Computed values

formula & symmetry & system & theory & result \\
\hline
MgHg$_2$Zn$_2$Te$_5$ & I$\bar{4}$m2 & - & HSE06 & heat of formation -0.56 eV/atom \\
CmPt$_2$ & Fd$\bar{3}$m & - & r²SCAN & mean density of states in a window of roughly ±0.2 eV centred on E$_F$ 0.396 states/eV per atom; spin polarization ratio near the Fermi energy 20.19 %; max. atomic spin moment m$_s$ 6.884 μB \\
CrReFeAl & Pmmm & - & PBEsol & average bond length from Re to its 14 closest atoms 2.688 Å \\
CaBeZn2S4 & P3m1 & - & PBEsol & average ε$_∞$ 5.412; directionally averaged long-wavelength refractive index 2.326; n$_e$ − n$_o$ -0.012 \\
La3YAl8 & P3m1 & - & r²SCAN & heat of formation -0.53 eV/atom \\
NbMoV4 & I-4m2 & - & r²SCAN & theoretical density 7.434 g/cc; nearest-neighbor distance averaged over all atoms 2.637 Å; average bond length from Nb to its 16 closest atoms 2.956 Å; average bond length from Mo to its 16 closest atoms 2.956 Å \\
Ba$_3$Sc$_4$O$_9$ & R$\bar{3}$ & biaxially strained by +4.5% in the (11$\bar{2}$0) plane & r²SCAN & strain energy per atom 46.37 meV per atom; direction-averaged in-plane stress σ$_{ip}$ (positive for tension) 10.64 GPa \\
cubic perovskite BaMoO$_3$ & - & under uniaxial strain of +1% in the [001] direction & r²SCAN & min. optical phonon freq. at Γ (imag. as negative) 143.2 cm^-1 \\